Relaxed structures from a DFT study of Mn substituting for Si at the (111) twin boundary in MnP-type NiSi

They can include metastable forms and reference structures, such as a clean host or a free molecule. Learned potentials proposed many of the starting structures, and made any amorphous part.

A slab (1 Mn, 120 Ni and 119 Si atoms, net moment 4.1 μB), relaxed in r2SCAN with the first 42 atoms held:
240
Lattice="10.3848 6.2326 0 -7.9396 6.2326 0 0 0 37.08" pbc="T T F"
Si -6.46 6.604 17.323
Si -0.352 6.603 17.323
Si 5.756 6.603 17.323
Ni -4.723 5.061 17.432
Ni 1.385 5.062 17.432
Ni 7.494 5.061 17.432
Si -2.501 4.282 17.643
Si 3.607 4.282 17.643
Si 1.776 10.515 17.643
Ni 2.162 2.571 17.686
Si -0.055 3.265 17.675
Ni 0.33 8.804 17.686
Ni 6.438 8.804 17.686
Si -1.886 9.498 17.675
Si 4.222 9.498 17.675
Si -4.05 7.264 17.844
Si 2.059 7.263 17.844
Si 8.167 7.263 17.844
Ni 0.085 1.333 18.978
Ni -0.811 5.036 18.977
Ni 5.298 5.035 18.977
Ni -1.746 7.565 18.978
Ni 4.362 7.565 18.978
Ni 3.466 11.268 18.977
Si -4.04 7.27 20.108
Si 2.068 7.269 20.108
Si 8.176 7.269 20.108
Ni 2.168 2.575 20.275
Si -0.048 3.268 20.272
Si -2.494 4.283 20.309
Si 3.614 4.283 20.309
Ni 0.337 8.808 20.275
Ni 6.445 8.808 20.275
Si -1.879 9.5 20.272
Si 4.229 9.5 20.272
Si 1.783 10.516 20.309
Ni -4.713 5.064 20.511
Ni 1.395 5.064 20.511
Ni 7.504 5.064 20.511
Si -6.449 6.605 20.629
Si -0.341 6.605 20.629
Si 5.767 6.605 20.629
Ni -0.961 0.999 6.498
Ni -2.792 7.232 6.498
Ni 3.316 7.232 6.498
Ni -1.703 4.899 6.86
Ni 4.405 4.899 6.86
Ni 2.574 11.132 6.86
Si -5.632 5.254 7.185
Si 0.476 5.254 7.185
Si 6.584 5.254 7.184
Si 0.715 1.933 7.529
Si -1.793 2.802 7.473
Si 4.315 2.802 7.473
Si -1.116 8.165 7.529
Si 4.992 8.166 7.529
Si 2.484 9.035 7.473
Ni -3.953 3.649 7.609
Ni 2.155 3.649 7.609
Ni 0.324 9.882 7.609
Ni -5.076 7.369 7.869
Ni 1.033 7.37 7.869
Ni 7.141 7.369 7.868
Si -3.357 5.817 8.052
Si 2.751 5.817 8.052
Si 8.859 5.817 8.052
Ni -7.154 6.217 8.806
Ni -1.046 6.217 8.806
Ni 5.062 6.217 8.806
Ni -0.141 3.712 8.914
Ni 5.967 3.712 8.914
Ni 4.136 9.945 8.914
Si -4.02 4.027 9.793
Si 2.088 4.027 9.793
Si 0.257 10.26 9.793
Ni -2.258 2.536 9.916
Ni 3.85 2.536 9.916
Ni 2.019 8.769 9.916
Si 0.001 1.758 10.109
Si -5.479 6.989 10.11
Si 0.629 6.989 10.11
Si 6.737 6.989 10.11
Si -1.831 7.99 10.109
Si 4.278 7.99 10.109
Ni -3.24 6.22 10.315
Ni 2.869 6.22 10.315
Ni 8.977 6.22 10.315
Si -1.516 4.673 10.481
Si 4.592 4.673 10.481
Si 2.761 10.905 10.481
Ni -5.393 4.995 11.281
Ni 0.715 4.995 11.281
Ni 6.823 4.995 11.281
Ni 1.69 2.501 11.529
Ni -0.142 8.733 11.529
Ni 5.966 8.733 11.529
Si -2.161 2.815 12.207
Si 3.948 2.815 12.206
Si 2.116 9.047 12.207
Ni -0.445 1.292 12.439
Ni -2.277 7.525 12.439
Ni 3.831 7.525 12.439
Si -3.676 5.759 12.604
Si 2.432 5.759 12.604
Si 8.54 5.759 12.603
Si -6.138 6.748 12.669
Si -0.029 6.748 12.669
Si 6.079 6.748 12.669
Ni -1.429 4.984 12.791
Ni 4.68 4.984 12.79
Ni 2.848 11.216 12.791
Si 0.28 3.453 13.023
Si -1.551 9.685 13.023
Si 4.557 9.685 13.023
Ni -3.561 3.759 13.736
Ni 2.547 3.759 13.736
Ni 0.716 9.991 13.736
Ni -4.411 7.507 13.989
Ni 1.698 7.507 13.99
Ni 7.806 7.507 13.989
Si -0.323 1.557 14.73
Si -2.155 7.79 14.73
Si 3.954 7.79 14.73
Ni -6.544 6.264 14.98
Ni -0.436 6.264 14.98
Ni 5.672 6.264 14.98
Si -1.845 4.518 15.084
Si 4.263 4.518 15.084
Si 2.432 10.751 15.085
Si -4.31 5.504 15.171
Si 1.798 5.504 15.171
Si 7.906 5.504 15.171
Ni 0.403 3.722 15.307
Ni -1.428 9.954 15.307
Ni 4.68 9.954 15.307
Si 2.115 2.201 15.48
Si 0.284 8.434 15.48
Si 6.393 8.433 15.48
Ni -1.718 2.547 16.219
Ni -3.549 8.78 16.219
Ni 2.559 8.78 16.22
Ni -2.574 6.267 16.495
Ni 3.534 6.266 16.495
Ni 9.643 6.267 16.495
Ni 9.657 6.271 21.449
Ni -2.562 6.271 21.451
Ni 3.548 6.27 21.453
Ni -1.706 2.551 21.732
Ni -3.541 8.785 21.734
Ni 2.572 8.784 21.737
Si 2.128 2.2 22.479
Si 0.3 8.433 22.478
Si 6.399 8.434 22.473
Ni 0.419 3.722 22.636
Ni -1.412 9.953 22.627
Ni 4.692 9.955 22.646
Si -4.3 5.505 22.773
Si 1.81 5.505 22.774
Si 7.915 5.508 22.768
Si -1.833 4.523 22.864
Si 4.277 4.523 22.874
Si 2.444 10.759 22.872
Ni -6.531 6.268 22.982
Ni -0.425 6.266 22.977
Ni 5.68 6.268 22.976
Si -0.308 1.56 23.216
Si -2.142 7.794 23.209
Si 3.965 7.792 23.227
Ni 7.821 7.512 23.949
Ni -4.397 7.501 23.964
Ni 1.712 7.503 23.963
Ni -3.55 3.758 24.207
Ni 2.559 3.761 24.216
Ni 0.724 9.999 24.212
Si 0.302 3.445 24.925
Si -1.542 9.682 24.915
Si 4.586 9.686 24.941
Ni -1.411 4.979 25.155
Ni 4.688 4.993 25.172
Ni 2.874 11.227 25.171
Si 8.566 5.771 25.323
Si -6.104 6.747 25.308
Si -0.004 6.737 25.294
Si 6.107 6.743 25.286
Si -3.658 5.75 25.35
Si 2.447 5.759 25.351
Ni -0.418 1.291 25.509
Ni -2.251 7.513 25.488
Ni 3.853 7.526 25.523
Si -2.148 2.81 25.716
Si 3.966 2.81 25.729
Si 2.132 9.055 25.711
Ni 1.708 2.498 26.443
Ni -0.129 8.735 26.435
Ni 5.986 8.717 26.45
Ni 6.877 4.99 26.629
Ni -5.365 4.988 26.687
Ni 0.752 4.967 26.67
Si -1.524 4.673 27.454
Si 4.62 4.667 27.472
Si 2.792 10.92 27.478
Ni -3.234 6.214 27.63
Ni 2.903 6.193 27.635
Ni 9.01 6.217 27.61
Si 0.034 1.729 27.839
Si 0.649 6.951 27.84
Si -1.818 7.946 27.8
Si 6.74 6.922 27.894
Si -5.46 6.981 27.922
Si 4.317 7.95 27.858
Ni -2.257 2.486 27.978
Ni 3.893 2.513 27.98
Ni 2.064 8.727 27.966
Si 0.391 10.305 28.143
Si 2.152 4.014 28.21
Si -3.95 4.055 28.187
Ni 6.153 3.727 28.796
Ni -0.163 3.703 28.94
Ni 4.171 9.962 28.978
Ni -1.08 6.192 29.191
Ni -7.205 6.209 29.264
Ni 5 6.151 29.28
Si 2.831 5.854 30.023
Si 8.942 5.909 30.007
Si -3.211 5.957 30.026
Ni 7.087 7.348 30.121
Ni 0.996 7.374 30.064
Ni -5.04 7.476 30.124
Si -1.819 2.776 30.331
Si -1.257 8.206 30.299
Si 2.505 8.973 30.349
Ni 0.373 9.855 30.316
Si 0.583 1.963 30.419
Ni -3.942 3.653 30.355
Ni 2.016 3.666 30.372
Si 4.882 8.209 30.397
Mn 4.47 3.45 30.567
Si 6.648 5.168 30.64
Si -5.491 5.311 30.564
Si 0.493 5.253 30.579

A slab (1 Mn, 120 Ni and 119 Si atoms, net moment 4.2 μB), relaxed in r2SCAN with the first 42 atoms held:
240
Lattice="10.3848 6.2326 0 -7.9396 6.2326 0 0 0 37.08" pbc="T T F"
Si -6.46 6.604 17.323
Si -0.352 6.603 17.323
Si 5.756 6.603 17.323
Ni -4.723 5.061 17.432
Ni 1.385 5.062 17.432
Ni 7.494 5.061 17.432
Si -2.501 4.282 17.643
Si 3.607 4.282 17.643
Si 1.776 10.515 17.643
Ni 2.162 2.571 17.686
Si -0.055 3.265 17.675
Ni 0.33 8.804 17.686
Ni 6.438 8.804 17.686
Si -1.886 9.498 17.675
Si 4.222 9.498 17.675
Si -4.05 7.264 17.844
Si 2.059 7.263 17.844
Si 8.167 7.263 17.844
Ni 0.085 1.333 18.978
Ni -0.811 5.036 18.977
Ni 5.298 5.035 18.977
Ni -1.746 7.565 18.978
Ni 4.362 7.565 18.978
Ni 3.466 11.268 18.977
Si -4.04 7.27 20.108
Si 2.068 7.269 20.108
Si 8.176 7.269 20.108
Ni 2.168 2.575 20.275
Si -0.048 3.268 20.272
Si -2.494 4.283 20.309
Si 3.614 4.283 20.309
Ni 0.337 8.808 20.275
Ni 6.445 8.808 20.275
Si -1.879 9.5 20.272
Si 4.229 9.5 20.272
Si 1.783 10.516 20.309
Ni -4.713 5.064 20.511
Ni 1.395 5.064 20.511
Ni 7.504 5.064 20.511
Si -6.449 6.605 20.629
Si -0.341 6.605 20.629
Si 5.767 6.605 20.629
Ni -1.023 0.952 6.444
Ni 3.34 7.224 6.519
Ni -1.65 4.765 6.838
Ni 2.559 11.166 6.849
Si 0.508 5.224 7.22
Si -5.668 5.253 7.204
Si 6.501 5.065 7.335
Si 0.681 1.847 7.449
Si -1.834 2.711 7.497
Si -0.9 8.195 7.499
Si 2.554 9.049 7.468
Ni -3.939 3.637 7.573
Ni 2.051 3.572 7.631
Ni 4.424 4.047 7.61
Si 4.982 8.187 7.562
Ni 0.425 9.898 7.621
Si -3.358 5.812 7.809
Ni 7.072 7.282 7.803
Ni 1.146 7.324 7.878
Ni -5.138 7.361 7.904
Si 2.852 5.663 7.961
Si 8.841 5.837 8.066
Ni -2.888 7.927 8.135
Ni -1.035 6.194 8.734
Ni -7.179 6.197 8.839
Ni 5.027 6.174 8.774
Ni -0.194 3.662 8.907
Ni 4.17 9.947 8.944
Ni -1.763 9.915 9.199
Si -3.992 4.045 9.753
Si 2.072 4.009 9.769
Si 0.375 10.288 9.835
Ni -2.273 2.508 9.906
Ni 2.059 8.74 9.935
Ni 3.816 2.575 9.98
Si -0.002 1.753 10.112
Si -5.5 7.011 10.112
Si 0.626 6.964 10.088
Si 6.737 6.955 10.08
Si 4.289 7.964 10.105
Ni -3.283 6.207 10.245
Si -1.819 7.896 10.175
Ni 2.858 6.205 10.267
Ni 8.988 6.221 10.342
Si -1.527 4.683 10.458
Si 4.606 4.677 10.499
Si 2.777 10.887 10.505
Ni -5.389 4.994 11.254
Ni 0.721 4.979 11.283
Ni 6.855 5.001 11.319
Ni 1.689 2.502 11.535
Ni -0.157 8.735 11.511
Ni 5.976 8.724 11.502
Si -2.157 2.812 12.198
Si 3.957 2.821 12.228
Si 2.109 9.04 12.216
Ni -0.435 1.295 12.444
Ni 3.832 7.521 12.427
Ni -2.276 7.51 12.458
Si -3.67 5.749 12.564
Si 2.437 5.756 12.587
Si 8.557 5.769 12.627
Si -6.129 6.744 12.67
Si -0.027 6.741 12.658
Si 6.089 6.751 12.669
Ni -1.426 4.973 12.786
Ni 4.683 4.996 12.807
Ni 2.863 11.212 12.8
Si 0.28 3.449 13.03
Si -1.555 9.684 13.039
Si 4.572 9.682 13.005
Ni -3.559 3.758 13.724
Ni 2.547 3.765 13.739
Ni 0.713 9.994 13.735
Ni -4.407 7.499 13.987
Ni 1.698 7.503 13.983
Ni 7.807 7.516 13.995
Si -0.318 1.56 14.734
Si -2.152 7.79 14.741
Si 3.951 7.788 14.723
Ni -6.539 6.262 14.978
Ni -0.435 6.264 14.977
Ni 5.672 6.27 14.981
Si -1.845 4.517 15.079
Si 4.265 4.522 15.089
Si 2.43 10.753 15.088
Si -4.307 5.498 15.167
Si 1.8 5.507 15.172
Si 7.905 5.509 15.174
Ni 0.408 3.723 15.312
Ni -1.422 9.953 15.32
Ni 4.68 9.954 15.295
Si 2.119 2.2 15.478
Si 0.29 8.431 15.477
Si 6.391 8.438 15.48
Ni -1.717 2.548 16.219
Ni -3.551 8.781 16.22
Ni 2.562 8.779 16.218
Ni -2.576 6.265 16.491
Ni 3.538 6.269 16.498
Ni 9.644 6.268 16.497
Ni -2.56 6.27 21.45
Ni 3.547 6.268 21.453
Ni 9.655 6.271 21.452
Ni -1.707 2.55 21.734
Ni -3.539 8.784 21.735
Ni 2.569 8.784 21.734
Si 2.13 2.2 22.48
Si 0.294 8.432 22.474
Si 6.404 8.434 22.477
Ni 0.418 3.718 22.637
Ni -1.416 9.955 22.636
Ni 4.694 9.956 22.636
Si -4.3 5.511 22.774
Si 1.809 5.501 22.774
Si 7.917 5.506 22.773
Si -1.833 4.521 22.865
Si 4.276 4.521 22.878
Si 2.444 10.759 22.866
Ni -6.533 6.268 22.978
Ni -0.427 6.264 22.973
Ni 5.681 6.266 22.978
Si -0.314 1.556 23.222
Si -2.142 7.793 23.217
Si 3.967 7.793 23.215
Ni -4.396 7.51 23.969
Ni 1.712 7.507 23.956
Ni 7.817 7.504 23.96
Ni -3.552 3.764 24.211
Ni 2.562 3.757 24.222
Ni 0.728 9.994 24.206
Si 0.3 3.444 24.925
Si -1.54 9.686 24.924
Si 4.572 9.681 24.921
Ni -1.412 4.983 25.158
Ni 4.686 4.984 25.185
Ni 2.865 11.222 25.162
Si -3.654 5.763 25.34
Si 2.443 5.761 25.328
Si 8.554 5.755 25.345
Si -6.115 6.748 25.296
Si -0.006 6.742 25.283
Si 6.101 6.741 25.292
Ni -0.428 1.286 25.517
Ni -2.25 7.525 25.505
Ni 3.853 7.524 25.504
Si -2.147 2.815 25.719
Si 2.129 9.05 25.724
Si 3.962 2.81 25.757
Ni 1.707 2.501 26.447
Ni -0.124 8.732 26.422
Ni 5.983 8.731 26.431
Ni -5.365 4.982 26.652
Ni 0.742 4.98 26.657
Ni 6.845 4.979 26.663
Si -1.51 4.676 27.46
Si 4.62 4.677 27.505
Si 2.773 10.924 27.469
Ni -3.216 6.222 27.618
Ni 2.899 6.215 27.59
Ni 8.99 6.213 27.638
Si 0.026 1.724 27.835
Si 0.632 6.963 27.842
Si -1.811 7.983 27.829
Si 4.305 7.961 27.83
Si -5.474 6.955 27.867
Si 6.735 6.952 27.869
Ni -2.249 2.502 27.983
Ni 3.858 2.518 28.044
Ni 2.024 8.746 27.989
Si -3.955 4.06 28.16
Si 2.148 4.067 28.188
Si 0.306 10.285 28.164
Ni -0.101 3.718 28.927
Ni 4.177 9.954 28.928
Ni 6.012 3.721 28.997
Ni -1.066 6.183 29.207
Ni 5.038 6.22 29.247
Ni -7.189 6.201 29.252
Si 2.809 5.954 29.922
Si -3.219 5.885 29.987
Si 8.983 5.859 30.014
Ni -5.1 7.327 30.104
Ni 1.007 7.357 30.087
Ni 7.154 7.351 30.083
Si -1.74 2.751 30.334
Ni -3.878 3.619 30.324
Ni 0.407 9.825 30.31
Si 0.632 1.987 30.388
Ni 2.225 3.626 30.365
Si -1.178 8.173 30.366
Si 4.923 8.234 30.395
Si 2.54 8.962 30.35
Si -3.536 8.828 30.464
Si -5.51 5.18 30.598
Si 0.566 5.194 30.613
Si 6.753 5.205 30.755
Mn 4.459 4.831 31.413

A slab (120 Ni and 120 Si atoms), relaxed in r2SCAN with the first 42 atoms held:
240
Lattice="10.3848 6.2326 0 -7.9396 6.2326 0 0 0 37.08" pbc="T T F"
Si -6.46 6.604 17.323
Si -0.352 6.603 17.323
Si 5.756 6.603 17.323
Ni -4.723 5.061 17.432
Ni 1.385 5.062 17.432
Ni 7.494 5.061 17.432
Si -2.501 4.282 17.643
Si 3.607 4.282 17.643
Si 1.776 10.515 17.643
Ni 2.162 2.571 17.686
Si -0.055 3.265 17.675
Ni 0.33 8.804 17.686
Ni 6.438 8.804 17.686
Si -1.886 9.498 17.675
Si 4.222 9.498 17.675
Si -4.05 7.264 17.844
Si 2.059 7.263 17.844
Si 8.167 7.263 17.844
Ni 0.085 1.333 18.978
Ni -0.811 5.036 18.977
Ni 5.298 5.035 18.977
Ni -1.746 7.565 18.978
Ni 4.362 7.565 18.978
Ni 3.466 11.268 18.977
Si -4.04 7.27 20.108
Si 2.068 7.269 20.108
Si 8.176 7.269 20.108
Ni 2.168 2.575 20.275
Si -0.048 3.268 20.272
Si -2.494 4.283 20.309
Si 3.614 4.283 20.309
Ni 0.337 8.808 20.275
Ni 6.445 8.808 20.275
Si -1.879 9.5 20.272
Si 4.229 9.5 20.272
Si 1.783 10.516 20.309
Ni -4.713 5.064 20.511
Ni 1.395 5.064 20.511
Ni 7.504 5.064 20.511
Si -6.449 6.605 20.629
Si -0.341 6.605 20.629
Si 5.767 6.605 20.629
Ni -1.021 0.953 6.443
Ni 3.342 7.222 6.519
Ni -1.648 4.764 6.838
Ni 2.56 11.164 6.849
Si 0.51 5.223 7.22
Si -5.667 5.251 7.204
Si 6.503 5.064 7.335
Si 0.682 1.848 7.45
Si -1.832 2.71 7.498
Si -0.898 8.196 7.502
Si 2.556 9.047 7.467
Ni -3.938 3.635 7.573
Ni 2.054 3.571 7.632
Ni 4.427 4.047 7.607
Si 4.984 8.185 7.562
Ni 0.427 9.898 7.62
Si -3.357 5.812 7.808
Ni 7.074 7.282 7.803
Ni 1.147 7.323 7.878
Ni -5.137 7.359 7.904
Si 2.854 5.662 7.962
Si 8.843 5.837 8.065
Ni -2.888 7.927 8.134
Ni -1.033 6.193 8.735
Ni -7.178 6.196 8.839
Ni 5.028 6.172 8.775
Ni -0.192 3.662 8.908
Ni 4.171 9.945 8.944
Ni -1.762 9.914 9.198
Si -3.991 4.044 9.753
Si 2.073 4.008 9.77
Si 0.376 10.287 9.835
Ni -2.271 2.507 9.906
Ni 2.06 8.738 9.935
Ni 3.817 2.573 9.98
Si -0.001 1.752 10.112
Si -5.498 7.01 10.112
Si 0.628 6.963 10.088
Si 6.738 6.955 10.08
Si 4.291 7.963 10.105
Ni -3.281 6.206 10.244
Si -1.818 7.895 10.174
Ni 2.859 6.204 10.267
Ni 8.99 6.22 10.342
Si -1.526 4.683 10.458
Si 4.607 4.676 10.499
Si 2.778 10.886 10.505
Ni -5.387 4.993 11.253
Ni 0.723 4.978 11.283
Ni 6.856 5.001 11.318
Ni 1.69 2.501 11.535
Ni -0.156 8.734 11.51
Ni 5.977 8.723 11.502
Si -2.156 2.811 12.198
Si 3.958 2.82 12.228
Si 2.11 9.039 12.216
Ni -0.434 1.294 12.445
Ni 3.833 7.52 12.427
Ni -2.275 7.509 12.458
Si -3.669 5.749 12.564
Si 2.437 5.756 12.587
Si 8.558 5.769 12.627
Si -6.127 6.743 12.67
Si -0.026 6.74 12.658
Si 6.09 6.75 12.669
Ni -1.425 4.973 12.786
Ni 4.684 4.995 12.807
Ni 2.864 11.211 12.8
Si 0.281 3.448 13.03
Si -1.554 9.683 13.039
Si 4.573 9.681 13.005
Ni -3.558 3.757 13.724
Ni 2.548 3.764 13.739
Ni 0.714 9.993 13.734
Ni -4.407 7.498 13.988
Ni 1.699 7.503 13.983
Ni 7.808 7.515 13.996
Si -0.318 1.559 14.735
Si -2.152 7.789 14.741
Si 3.951 7.788 14.723
Ni -6.539 6.262 14.979
Ni -0.434 6.263 14.977
Ni 5.672 6.27 14.981
Si -1.845 4.517 15.08
Si 4.266 4.522 15.09
Si 2.43 10.752 15.088
Si -4.307 5.497 15.167
Si 1.8 5.507 15.172
Si 7.905 5.509 15.174
Ni 0.408 3.723 15.312
Ni -1.422 9.952 15.32
Ni 4.68 9.953 15.294
Si 2.12 2.199 15.478
Si 0.291 8.431 15.477
Si 6.392 8.438 15.48
Ni -1.716 2.548 16.22
Ni -3.55 8.781 16.219
Ni 2.563 8.779 16.218
Ni -2.576 6.264 16.491
Ni 3.538 6.268 16.498
Ni 9.644 6.268 16.497
Ni -2.558 6.271 21.448
Ni 3.546 6.269 21.453
Ni 9.655 6.272 21.453
Ni -1.708 2.55 21.737
Ni -3.536 8.782 21.733
Ni 2.569 8.784 21.734
Si 2.13 2.203 22.479
Si 0.294 8.434 22.475
Si 6.405 8.431 22.477
Ni 0.417 3.719 22.639
Ni -1.415 9.956 22.639
Ni 4.696 9.955 22.633
Si -4.299 5.51 22.771
Si 1.807 5.503 22.773
Si 7.919 5.506 22.774
Si -1.832 4.524 22.865
Si 4.271 4.519 22.868
Si 2.446 10.759 22.865
Ni -6.532 6.269 22.979
Ni -0.427 6.267 22.977
Ni 5.682 6.262 22.975
Si -0.313 1.558 23.224
Si -2.143 7.794 23.221
Si 3.968 7.792 23.215
Ni -4.398 7.508 23.966
Ni 1.713 7.508 23.955
Ni 7.817 7.502 23.963
Ni -3.55 3.765 24.207
Ni 2.553 3.761 24.221
Ni 0.729 9.997 24.207
Si 0.296 3.447 24.928
Si -1.531 9.689 24.93
Si 4.569 9.688 24.916
Ni -1.412 4.991 25.165
Ni 4.693 4.983 25.16
Ni 2.858 11.226 25.165
Si -3.656 5.763 25.342
Si 2.449 5.765 25.335
Si -6.117 6.75 25.296
Si -0.004 6.749 25.285
Si 6.096 6.742 25.285
Si 8.551 5.754 25.364
Ni -0.43 1.288 25.52
Ni -2.252 7.531 25.514
Ni 3.851 7.529 25.506
Si -2.147 2.818 25.719
Si 3.959 2.811 25.736
Si 2.128 9.055 25.722
Ni 1.705 2.502 26.449
Ni -0.123 8.737 26.432
Ni 5.983 8.737 26.423
Ni -5.372 4.983 26.653
Ni 0.751 4.986 26.661
Ni 6.835 4.985 26.69
Si -1.506 4.686 27.461
Si 4.6 4.667 27.459
Si 2.766 10.936 27.473
Ni -3.206 6.228 27.618
Ni 2.896 6.22 27.611
Ni 8.983 6.222 27.664
Si 0.025 1.731 27.839
Si 0.631 6.968 27.848
Si 6.73 6.975 27.838
Si 4.3 7.975 27.822
Si -5.47 6.955 27.861
Si -1.8 7.992 27.854
Ni -2.253 2.51 27.989
Ni 3.867 2.507 28.015
Ni 2.025 8.747 27.988
Si -3.958 4.068 28.151
Si 2.156 4.064 28.192
Si 0.305 10.284 28.184
Ni -0.099 3.727 28.916
Ni 4.177 9.967 28.925
Ni 5.976 3.747 29.015
Ni -1.048 6.19 29.222
Ni 5.04 6.195 29.204
Ni -7.167 6.211 29.253
Si -3.201 5.841 29.981
Si 9.019 5.848 30.031
Si 2.824 5.978 29.952
Ni -5.083 7.314 30.109
Ni 7.17 7.337 30.058
Ni 1.032 7.358 30.105
Si -1.719 2.749 30.332
Ni -3.856 3.606 30.309
Si 2.542 8.996 30.341
Ni 0.378 9.846 30.349
Si 0.649 1.994 30.401
Ni 2.251 3.617 30.364
Si -1.154 8.169 30.408
Si 4.939 8.243 30.369
Si -3.482 8.76 30.425
Si -5.499 5.165 30.614
Si 0.56 5.176 30.623
Si 6.725 5.235 30.728
Si 4.461 4.75 31.155
